Computed values

formula & system & theory & remark & result \\
\hline
amorphous SiO2 with 4.1 OH/nm² & reaction O-SiH2(NEt2)* + H2O → O-SiH2(OH)* + HNEt2 (co-reactant's ligand exchange; following O-H* + SiH2(NEt2)2 → O-SiH2(NEt2)* + HNEt2; the grafted Si is bonded to one O of the surface), 1.45 nm² simulation cell & ωB97M-V//r²SCAN+rVV10 & not checked against measurements; one patch of a glass that a learned potential made & adsorption energy before reaction (negative if bound) -0.37 eV; reaction energy from separated reactants to separated products -0.25 eV \\
Si0.5Ge0.5(100)-(2×1), with one Cl on each dimer atom & etch step (*Ge)2SiCl2 + HCl(g) → (*Ge)SiCl3 + *GeH (HCl breaking the Si-Ge back bond; once the site has reacted with 1 HCl), at the Si that starts bonded to Cl at 2.05, Cl at 2.07, Ge at 2.40 and Ge at 2.41 Å, whose 2.41 Å bond breaks, 1.22 nm² cell & r²SCAN+rVV10 & not checked against measurements; includes the strain of a crowded layer; one random arrangement of the alloy & reactant adsorption energy (negative if bound) -0.18 eV; ΔE_rxn (separated reactants → product, best site found) -0.59 eV \\
(2×1) reconstruction of clean Si(001) & reaction NH3(g) → NH2* + H* (dissociative adsorption) at facing atoms of two dimer rows (bare Si and bare Si), computational cell spanning 2.36 nm^2 & RPBE//r²SCAN+rVV10 & not checked against measurements & reactant adsorption energy (negative if bound) -1.09 eV \\
stepped (0001) surface of 4H-SiC (bilayer step height), all other surface sites capped by H & reaction SiF4(g) → SiF3* + F* (dissociative adsorption; SiF3 goes to the C atom and F to the Si atom) at an atom of a step's edge and a top atom bonded to it (bare C and bare Si), 2.62 nm² simulation cell & r²SCAN+rVV10 & not checked against measurements & adsorption energy before reaction (negative if bound) -0.37 eV; reaction energy from separated reactants to product -2.65 eV \\
amorphous HfO2 with 6.7 F per nm² & ligand transfer F* + SiHCl(CH3)2 → H* + SiFCl(CH3)2, which hands H to a top Hf atom (originally bonded to 5 F and 1 O), 1.19 nm² cell & HSE06-D3(BJ)//r²SCAN+rVV10 & not checked against measurements; one patch of a glass that a learned potential made; the surface is metastable, as it has a lower form & adsorption energy before reaction (negative if bound) -1.18 eV; reaction energy from the separated reactants to the separated products 0.72 eV; energy of the adsorbed product state with respect to the separated reactants 0.27 eV; product desorption energy 0.45 eV \\
β-Si3N4(0001) with 6.0 NH2 and 6.0 NH per nm² & reaction N-H* + SiMe(NMe2)3 → N-SiMe(NMe2)2* + HNMe2 (first ligand exchange), 1.50 nm² cell & RPBE//r²SCAN+rVV10 & not checked against measurements & adsorption energy before reaction (negative if bound) 0.45 eV; reaction energy from separated reactants to separated products 0.48 eV; pre-desorption reaction energy, from separated reactants to adsorbed products 0.68 eV; desorption energy of the gaseous product -0.20 eV \\
H-terminated Ge(110) (one H per surface Ge atom) & etch step (*Ge)(*GeH)2GeH + HCl(g) → (*Ge)(*GeH)2GeCl + H2(g) (HCl replacing H), lateral cell size: 1.36 nm² & RPBE//r²SCAN+rVV10 & not checked against measurements & reactant adsorption energy (negative if bound) 0.03 eV; reaction energy from separated reactants to separated products -0.47 eV \\
GaN(0001), with OH on three in four of the top Ga atoms and H2O on the rest & reaction O-H* + SiMe3(NMe2) → O-SiMe3* + HNMe2 (first ligand exchange), 1.05 nm² simulation cell & HSE06-D3(BJ)//r²SCAN+rVV10 & not checked against measurements; the polar slab has an unscreened field & adsorption energy before reaction (negative if bound) -0.66 eV; reaction energy from separated reactants to separated products -0.66 eV; pre-desorption reaction energy, from separated reactants to adsorbed products -0.97 eV; desorption energy of the gaseous product 0.32 eV \\
H-covered AlN(0001) & reaction GaCl3(g) + H* → GaCl2* + HCl(g) (exchange with a surface group; the molecule's Cl atom bonds to the surface group's H atom, and the rest of the molecule stays on the surface) at a surface Al atom, H on three top atoms in four, 1.00 nm² cell & HSE06-D3(BJ)//r²SCAN+rVV10 & not checked against measurements & adsorption energy before reaction (negative if bound) -2.34 eV \\
uncovered Al(111) surface & reaction Mo(CO)6 → Mo(CO)5* + CO* (dissociative adsorption), 1.10 nm² simulation cell & rev-vdW-DF2//r²SCAN+rVV10 & not checked against measurements & adsorption energy before reaction (negative if bound) -0.33 eV; reaction energy from separated reactants to product -0.58 eV; reaction energy ΔE, separated reactants → product, at the most favorable site found -0.67 eV \\
LiF(100) & ligand transfer F* + AlCl(CH3)2 → CH3* + AlFCl(CH3), which hands CH3 to a top Li atom (originally bonded to 5 F), in-plane supercell area: 1.18 nm2 & RPBE//r²SCAN+rVV10 & not checked against measurements & adsorption energy before reaction (negative if bound) -0.46 eV; reaction energy from the separated reactants to the separated products 1.71 eV; energy of the adsorbed product state with respect to the separated reactants 1.04 eV; product desorption energy 0.67 eV \\
adsorbate-free Si(001)-(2×1) & reaction SiH2Cl2(g) → SiHCl2* + H* (dissociative adsorption; SiHCl2 goes to the P atom and H to the Si atom) at the two atoms of one dimer (bare Si and bare P), 2.36 nm² simulation cell & HSE06-D3(BJ)//r²SCAN+rVV10 & not checked against measurements; its electronic state is in doubt & adsorption energy before reaction (negative if bound) -0.64 eV; reaction energy from separated reactants to product -1.72 eV \\
otherwise clean InP(001) with the (2×4) mixed-dimer reconstruction & reaction AsH3(g) + Cl* → AsH2* + HCl(g) (exchange with a surface group; the molecule's H atom bonds to the surface group's Cl atom, and the rest of the molecule stays on the surface) at a surface In atom, H bonded to a neighbouring P, A = 2.77 nm² per cell & r²SCAN+rVV10 & not checked against measurements & adsorption energy before reaction (negative if bound) -0.51 eV; reaction energy from separated reactants to separated products 0.75 eV; pre-desorption reaction energy, from separated reactants to adsorbed products 0.39 eV; desorption energy of the gaseous product 0.36 eV \\
adsorbate-free Si(001)-(2×1) & reaction BH3(g) → BH2* + H* (dissociative adsorption; BH2 goes to the Sn atom and H to the Si atom) at the two atoms of one dimer (bare Si and bare Sn), 2.36 nm² simulation cell & HSE06-D3(BJ)//r²SCAN+rVV10 & not checked against measurements & adsorption energy before reaction (negative if bound) -1.59 eV; reaction energy from separated reactants to product -1.60 eV \\
hydroxylated α-Al2O3 substrate, (0001) face, bridging OH site density 15.3 nm⁻² & reaction O-H* + Ti(OiPr)4 → O-Ti(OiPr)3* + iPrOH (first ligand exchange), 1.37 nm² simulation cell & ωB97M-V//r²SCAN+rVV10 & not checked against measurements & adsorption energy before reaction (negative if bound) -1.74 eV; reaction energy from separated reactants to separated products -0.94 eV; energy of reaction from isolated reactants to isolated products, at the best site identified -1.32 eV; pre-desorption reaction energy, from separated reactants to adsorbed products -1.86 eV; desorption energy of the gaseous product 0.92 eV \\